DFT results

When LiPuBr3 [P21/m] is calculated with r2SCAN+U, the magnetisation is 0.43 T.